Simulation summary

Compound  Case  Theory  Remark  Mean Br-Ti ICOHP (added Br bonded to 1 Ti) [eV]  Mean Br-Ti bond order ICOBI (added Br bonded to 1 Ti)
initially clean anatase TiO2(101) after adsorption of 1.7 HBr/nm²  lateral cell area of 1.16 nm²  r2SCAN+rVV10  from a provisional projection  -3.60  0.83